First-principles data

formula & system & method & remark & result \\
\hline
bare W(110) & one impact of a neutral 5 eV F atom, incident along the normal, on a line that passes 0.87 Å from W at the top and 0.84 Å from W 2.1 Å below the top, slab at 0 K & r²SCAN molecular dynamics & one trajectory, not a mean & largest depth attained by F along the inward normal from the uppermost host atom (negative above it) -1.11 Å; nearest approach of the impinging particle to any tungsten atom 1.46 Å; highest single-atom tungsten recoil energy in the target 1.55 eV \\
adsorbate-free Mo(110) & one impact of a neutral 5 eV F atom, 0 K slab, normal-incidence trajectory whose line lies 0.87 Å from one Mo at the top and 0.84 Å from another Mo 2.1 Å under the top & r²SCAN molecular dynamics & one trajectory, not a mean & largest depth attained by F along the inward normal from the uppermost host atom (negative above it) -0.99 Å; nearest approach of the impinging particle to any molybdenum atom 1.46 Å; highest single-atom molybdenum recoil energy in the target 2.61 eV \\